Calculated properties

* VOF (space group Pnma), (100) surface, 10.5 Å film: DFT-LDA magnetization M 0.67 Bohr magnetons per atom
* MnFe₄Al₃(110) surface (space group #123), 4.0 Å thick: GGA-PBEsol magnetization M 1.41 Bohr magnetons per atom
* RbNiBr₃ (space group #194): r²SCAN+rVV10 (remark: not the ground state) magnetization M 0.40 Bohr magnetons per atom
* CoS2O6F2 (space group P-3): HISS magnetization M 0.27 Bohr magnetons per atom
* Na₆CrFeSi₂C₂O₁₄ (space group #6): HISS (remark: not the ground state) magnetization M 0.31 Bohr magnetons per atom
* Co, (0001) thin film, approximately 10 Å thick, with Rh on the outermost Co sites: GGA-PBEsol magnetization M 1.16 Bohr magnetons per atom
* Fe₂IrAl₃(110) surface (space group #123), 6.2 Å thick: GGA-PBEsol magnetization M 0.55 Bohr magnetons per atom
* Co₂Al₃(101) surface (space group #139), 8.6 Å thick: DFT-LDA magnetization M 0.21 Bohr magnetons per atom